Compound, Case, Functional, Remark, Core-level Ga 2p binding-energy shift (relative to its element's mean in the defect-free film) [eV]
amorphous InGaZnO4 generated with a cooling rate of 270 K/ps, "Ga atom (with a share of the trapped electrons; neighbours O at 1.84, 1.96 and 1.99 Å; nearest metal Ga at 2.46 Å; 3.64 Å from the defect) at interstitial H (charge -1; as a hydroxyl; nearest metals Zn at 2.6 Å, In at 2.6 Å, In at 2.7 Å, Ga at 3.0 Å and In at 3.4 Å)", LAK ΔSCF on r²SCAN geometries, "not checked against measurements; a learned potential made the glass; metals trap two of the electrons, and in HSE06 such forms are almost never as stable as charge +1; without the cell's charged background, about 0.2 eV higher per unit of positive charge", 0.04